MgHfN2 in P3m1; HSE06 (remark: without LO-TO splitting); highest phonon wavenumber at q = 0 (without LO–TO splitting): 697 cm⁻¹